Computed values

According to r2SCAN+rVV10, Re<sub>3</sub>TeSe<sub>4</sub> (P-1, #2) has a calculated band gap of 0.21 eV.
According to r2SCAN, GaSb with Be impurities at 10^17.8 cm⁻³, grown at 700 °C under conditions corresponding to 1 on a scale from anion-poor (0) to anion-rich (1) (remark: in holes, at the solubility limit) has a log10 of the doping limit per cm³ of 20.65.
According to HSE06, In2ZrBr6 (I4/m) has a calculated least direct gap of 3.24 eV.
According to HSE06+D3, NbBrCl (F-43m, #216) has a calculated least direct gap of 2.49 eV, a density of 5.56 g/cm³ and an energy above competing phases of 33 meV/atom.
At the r²SCAN level, Sn<sub>2</sub>ScSr<sub>2</sub> (P4/mbm, #127) shows a density of 4.70 g/cm³, an energy above competing phases of 105 meV/atom and a cohesive energy of 3.49 eV/atom.
According to r2SCAN+rVV10, Ti<sub>3</sub>ScSb (P4/nmm, #129) has a density of 5.31 g/cm³, a cohesive energy of 4.85 eV/atom and a states at Fermi level of 0.903 per eV per atom.
According to G0W0@r2SCAN, BaHfB<sub>2</sub>O<sub>6</sub> (R-3c, #167) has a least direct gap by G0W0 from r2SCAN of 7.73 eV and an excess of the least direct gap over the band gap by G0W0 from r2SCAN of 0.00 eV.
According to r²SCAN, rhombohedral NaAsF<sub>6</sub> has a formation energy of -2.56 eV per atom.
At the PBE-D3(BJ) level, zeolitic SiO<sub>2</sub> (IZA code STF) under 8 bar at 252 K shows an energy above the quartz form of 10.8 kJ/mol per T.
According to PBEsol interface line-up with HSE06 oxide band edges, WC on 2.2 nm HfO2 and 0.4 nm SiO2, oxygen plane with 1 N, contact plane with 3 Pt has an effective work function of 4.90 eV.
At the r²SCAN level, PtSi39 (I-4) shows a net magnetic moment of 0.00 μB per atom.
According to r²SCAN, Mo<sub>2</sub>TiCN<sub>2</sub> (P6<sub>3</sub>/mmc, #194) has a net magnetic moment of 0.00 μB per atom.
According to r²SCAN, AgPdSr<sub>2</sub> (Amm2, #38) has a volume of 29.3 Å³ per atom.
At the r2SCAN level, BAs, doped with 10^19.7 cm⁻³ Be, grown at 725 °C with anion share 0.6 (remark: an upper limit) shows a log10 of the compensating charge per cm³ of 12.
According to HSE06, double perovskite LaNaCs<sub>2</sub>Cl<sub>6</sub> has a calculated least direct gap of 6.52 eV.
According to RPBE, the (11-2) surface of W4MoC5 (C2) has an adsorption energy of N by RPBE of -0.67 eV.